Crystal; Symmetry; Method; Result
Cu4ZrS4; I-42m, #121; r2SCAN; "refractive index for light polarized perpendicular to the c axis 2.862; nc 2.815"
La3SbO3; C2/m, #12; r2SCAN; "wavenumber shift per unit pressure of the highest-lying mode 6.2 cm-1/GPa; −∂ln ν/∂ln V for the topmost phonon mode 1.13; minimum mode Grüneisen parameter γ_min (ω ≥ 50 cm-1) 0.0; elastic bulk modulus 85 GPa"